{"compound": "intact In–O bond near the amorphous HfO2/amorphous InGaZn4O7 interface", "system": "0.7 Å into the amorphous InGaZn4O7 from interface 2, total charge 0, reaction: among the atoms of In-O + HF, a step that breaks Ga-F, Zn-O, Zn-O, Zn-O, O-Hf, Hf-O, Hf-O and O-H and forms Zn-F, Zn-O, Zn-O, O-Hf, O-Hf, Hf-O, Hf-O and O-H", "method": "r²SCAN", "remark": "one path at one site in one model; a more direct path may be much lower; an end point may not be fully relaxed; may include a change elsewhere in the stack; more than one step, with one saddle converged; not checked against measurements", "saddle-point energy relative to the neutral site and HF at infinite separation [eV]": 0.10}
{"compound": "intact In–O bond near the amorphous SiO2/amorphous InGaZnO4 interface", "system": "1.8 Å into the amorphous InGaZnO4 from interface 1, total charge 0, reaction: among the atoms of In-O + HF, a step that breaks In-O, In-O, Zn-O, Zn-F, Zn-O and O-H and forms In-O, In-F, Zn-O, Zn-O and O-H", "method": "r²SCAN+rVV10", "remark": "one path at one site in one model; a more direct path may be much lower; may include a change elsewhere in the stack; not checked against measurements", "saddle-point energy relative to the neutral site and HF at infinite separation [eV]": 0.55}
{"compound": "intact Ga–O bond near the amorphous HfO2/amorphous InGa3Zn2O8 interface", "system": "2.2 Å into the amorphous InGa3Zn2O8 from interface 1, total charge 0, reaction: Ga-O + HF → Ga-F + H-O", "method": "r²SCAN+rVV10", "remark": "one path at one site in one model; the bonds that change differ from those named; an end point may not be fully relaxed; more than one step, with one saddle converged; not checked against measurements", "saddle-point energy relative to the neutral site and HF at infinite separation [eV]": 0.31}
{"compound": "intact In–O bond near the amorphous Al2O3/amorphous InGaZn4O7 interface", "system": "2.0 Å into the amorphous InGaZn4O7 from interface 2, total charge 0, reaction: among the atoms of In-O + HF, a step that breaks In-O, Zn-F, Zn-O, Zn-O, O-H and Al-O and forms In-F, Zn-O, Zn-O, Zn-F, O-Al, Al-O and O-H", "method": "r²SCAN", "remark": "one path at one site in one model; a more direct path may be much lower; not checked against measurements", "saddle-point energy relative to the neutral site and HF at infinite separation [eV]": 0.31}
{"compound": "O vacancy near the interface of HfO2/SiO2 on the (001) surface of Si", "system": "0.7 Å into the amorphous SiO2 from interface 1, the upper (001) face of Si against SiO2, total charge 0, reaction: Si-Si + HF → Si-F + H-Si", "method": "HISS", "remark": "one path at one site in one model; an end point may not be fully relaxed; not checked against measurements", "saddle-point energy relative to the neutral site and HF at infinite separation [eV]": 1.18, "relative energy of the final state (zero: separated neutral site and HF gas molecule) [eV]": -1.95}
{"compound": "intact Zn–O bond near the amorphous HfO2/amorphous InGaZnO4 interface", "system": "0.4 Å into the amorphous HfO2 from interface 1, total charge 0, reaction: among the atoms of Zn-O + HF, a step that breaks Ga-O, Ga-O, Zn-O, Zn-O, O-H, Hf-O and Hf-O and forms Zn-O, O-H and Hf-O", "method": "r²SCAN+rVV10", "remark": "one path at one site in one model; a more direct path may be much lower; more than one step, with one saddle converged; not checked against measurements", "saddle-point energy relative to the neutral site and HF at infinite separation [eV]": 0.38}
{"compound": "oxygen vacancy near the SiO2/Si(001) interface", "system": "0.0 Å into the Si from interface 1, total charge 0, reaction: Si-Si + HF → Si-F + H-Si", "method": "r²SCAN", "remark": "one path at one site in one model; an end point may not be fully relaxed; more than one step, with one saddle converged; not checked against measurements", "saddle-point energy relative to the neutral site and HF at infinite separation [eV]": 1.32}
{"compound": "a regular Al-O bond near the interface of amorphous ZrO2 on amorphous Al2O3", "system": "1.0 Å into the amorphous Al2O3 from interface 1, total charge 0, reaction: among the atoms of Al-O + HF, a step that breaks Zr-F, Zr-F, O-Al, O-H and Al-O and forms O-H, Al-F and Al-F", "method": "HSE06", "remark": "one path at one site in one model; a more direct path may be much lower; an end point may not be fully relaxed; not checked against measurements", "saddle-point energy relative to the neutral site and HF at infinite separation [eV]": 1.27}
{"compound": "regular Al-O bond near the interface of Al2O3 on GaN(0001)", "system": "1.6 Å into the amorphous Al2O3 from interface 1, the Ga face, (0001), of GaN against Al2O3, total charge 0, reaction: among the atoms of Al-O + HF, a step that breaks O-Al, Al-O and O-Al and forms Ga-O, O-Al, O-Al, O-Al, Al-O and Al-F", "method": "HISS", "remark": "one path at one site in one model; a more direct path may be much lower; not checked against measurements", "saddle-point energy relative to the neutral site and HF at infinite separation [eV]": 1.33}
{"compound": "intact Si–O bond near the amorphous HfO2/amorphous SiO2 interface", "system": "1.3 Å into the amorphous SiO2 from interface 1, total charge 0, reaction: Si-O + HF → Si-F + H-O", "method": "r²SCAN", "remark": "one path at one site in one model; an end point may not be fully relaxed; more than one step, with one saddle converged; not checked against measurements", "saddle-point energy relative to the neutral site and HF at infinite separation [eV]": 1.21}
{"compound": "a regular Hf-O bond near the interface of amorphous HfO2 on amorphous In2O3", "system": "2.0 Å into the amorphous HfO2 from interface 1, total charge 0, reaction: among the atoms of Hf-O + HF, a step that breaks O-H and forms O-H", "method": "HISS", "remark": "one path at one site in one model; a more direct path may be much lower; an end point may not be fully relaxed; more than one step, with one saddle converged; not checked against measurements", "saddle-point energy relative to the neutral site and HF at infinite separation [eV]": -0.25}